Computed values

Formula, Symmetry, Theory, Remark, Density of states within about 0.2 eV of the Fermi level [states/eV per atom]
Cd2Pt6Si, "C2/m, monoclinic", HISS, doubtful, 0.328